First-principles data

With HSE06 hybrid DFT, we obtain for a pair made of a cadmium substitutional on gallium and interstitial fluorine in hexagonal gallium(III) nitride (charge -1, spin 1/2, about C1 symmetry, nucleus: Ga with 4 N at 1.88 to 1.95 Å, 1.88 Å from the atom with the most spin) (remark: the isotropic part lacks core polarization) a gallium-69 contact hyperfine constant of -119 MHz and a ⁶⁹Ga anisotropic hyperfine parameter b (A∥ = a + 2b) of 6.03 MHz.
With HSE06 hybrid DFT, we obtain for a pair made of a gallium antisite on the arsenic site and a nitrogen substitutional on arsenic in cubic gallium(III) arsenide (charge 0, spin 1, about Cs symmetry, nucleus: Ga with 3 As at 2.44 to 2.45 Å and 1 Ga at 2.59 Å, 2.59 Å from the atom with the most spin, mean of 2 alike) (remark: the ground state is unsure; the isotropic part lacks core polarization) a gallium-69 contact hyperfine constant of 170 MHz and a ⁶⁹Ga anisotropic hyperfine parameter b (A∥ = a + 2b) of 36.2 MHz.